Simulation summary

Substitutional magnesium on the mercury site (Mg(Hg)) in SnHgCu2Te4 (I-42m, no. 121) (1 out of 4) was studied in r²SCAN+rVV10, where its substitution energy E_sub equals -1.54 eV. B3 beryllium telluride was studied in HSE06, where its a equals 5.630 Å. In the lab, it shows a = 5.626 Å (sphalerite, 298 K). the AgPd2Sb(110) surface (Fm-3m, no. 225) (4.6 Å thick film) was studied in PBEsol, where its D(E) averaged from about 0.2 eV below to about 0.2 eV above E_F equals 0.492 states/eV per atom. Within N12, a neutral missing tantalum atom (V(Ta)) (site 5 of 7) in Nb3Ta13 (Amm2, no. 38) (calculated in a cell of 32 atoms) (remark: doubtful) is found to have a D(E) averaged from about 0.4 eV below to about 0.4 eV above E_F of 1.242 states/eV per atom. Cr substituting for Sn in Ag2ZnSnS4 (I-42m) (1 in 4) was studied in r2SCAN, where its a equals 5.451 Å, its c-axis lattice parameter equals 12.05 Å, its average bond length at the dopant site (4 nearest neighbors) equals 2.225 Å and its atomic volume change ΔΩ/Ω_0 equals -2.232 %. Within SCAN+rVV10, PtIr3Mo2W2 (Pmm2, no. 25) is found to have a D(E) averaged from about 0.4 eV below to about 0.4 eV above E_F of 0.527 states/eV per atom. the Ni3Te2Se4(110) surface (C2/m, no. 12) (14.4 Å thick film) was studied in PBEsol, where its γ_surf equals 0.86 J/m². Within HSEsol, a sheet of Cr2Se2ClI (Pmm2) (2 layers) (remark: doubtful) is found to have an EA of 6.31 eV. Within PBEsol, a neutral missing palladium atom (V(Pd)) in In4NiPd (Fmmm, no. 69) (calculated in a cell of 24 atoms) is found to have a D(E) averaged from about 0.4 eV below to about 0.4 eV above E_F of 0.450 states/eV per atom. Within AM05, SnGa2MgAs4 (I-42m, no. 121) is found to have a theoretical largest energy gap near the Fermi level of 0.380 eV and a theoretical gap between the highest occupied and lowest unoccupied levels of 0.380 eV. Within PBEsol, a neutral missing boron atom (V(B)) in ZnIr5Mg2B2 (P4/mbm, no. 127) (supercell size: 40 atoms, reference: pure elements) is found to have a formation enthalpy of 2.41 eV. A neutral B vacancy (site 2 of 2) in La3B4 (Immm) (35-atom cell) was studied in HISS, where its D(E) averaged from about 0.4 eV below to about 0.4 eV above E_F equals 0.516 states/eV per atom. A (10-10)-oriented film of Al3IrNb2 (thickness t ≈ 9 Å (ordered-cell indices)) was studied in HISS, where its workfunction equals 3.95 eV. Ga substituting for Al (3-fold site) in LaRhAl5 (P4/mmm) (1 in 20) was studied in PBEsol+DMFT, where its max. long-lived d moment (PM state) equals 0.039 μB and its instantaneous d-shell moment (maximum over sites) equals 1.119 μB. Within PBEsol, the (010) surface of SnGeTe2 (Cm) (6.4 Å film) is found to have a mean distance to the closest neighbouring atom of 2.760 Å, a film thickness measured between the outermost atomic centers of 4.357 Å and a shortest interatomic contact of 2.559 Å. the GaLa2Te(001) surface (Cmcm, no. 63) (4.4 Å thick film) was studied in mBEEF, where its workfunction equals 2.59 eV.